First-principles data

compound; symmetry; method; result; measured
coesite (silica); -; r²SCAN; "density ρ 2.90 g cm⁻³; E_hull (compound itself excluded from the hull) 14 meV atom⁻¹; cohesive energy 6.46 eV/atom"; density = 2270 kg/m³, or 2.27 g/cm³ (α tridymite), cohesive energy = 1853.9 kJ/mol (coesite, 298 K, enthalpy of atomisation from thermochemical data)
K2NaAs; P63/mmc; r2SCAN+rVV10; "density ρ 2.31 g cm⁻³; E_hull (compound itself excluded from the hull) -22 meV atom⁻¹; cohesive energy 2.03 eV/atom"; -
Zr3SiO; Cmcm; r²SCAN; "density ρ 6.40 g cm⁻³; E_hull (compound itself excluded from the hull) 18 meV atom⁻¹; cohesive energy 6.56 eV/atom; electronic DOS g(EF) 0.32 per eV per atom"; -
lithium manganese iridium hydride (LiMnIrH₆); Cm; r²SCAN; "density ρ 5.99 g cm⁻³; cohesive energy 3.23 eV/atom"; -
intermetallic RbIn₄; I4/mmm; r²SCAN; "density ρ 5.84 g cm⁻³; E_hull (compound itself excluded from the hull) -30 meV atom⁻¹; cohesive energy 2.31 eV/atom; electronic DOS g(EF) 0.28 per eV per atom"; -
W4MoO12; C2/m; r²SCAN; "density ρ 8.57 g cm⁻³; E_hull (compound itself excluded from the hull) 130 meV atom⁻¹; cohesive energy 6.29 eV/atom; electronic DOS g(EF) 0.24 per eV per atom"; -
FeB-type YCu; Pnma; r²SCAN; "density ρ 5.89 g cm⁻³; E_hull (compound itself excluded from the hull) -39 meV atom⁻¹; cohesive energy 4.26 eV/atom; electronic DOS g(EF) 0.64 per eV per atom"; -
iron aluminum germanide (Fe₆AlGe); R-3m; r²SCAN; "density ρ 7.52 g cm⁻³; E_hull (compound itself excluded from the hull) 50 meV atom⁻¹; cohesive energy 4.51 eV/atom; electronic DOS g(EF) 0.93 per eV per atom"; -